Computed values

Within r2SCAN+D3(BJ), monoclinic HfS2Se3Sn2Te (Cm, monoclinic) (remark: doubtful: it includes the strain energy of another functional's geometry) is found to have a ΔE_mix vs. Cm HfSn2S2Se4 and Cm HfSn2S2Te4 of -4.056 meV per atom.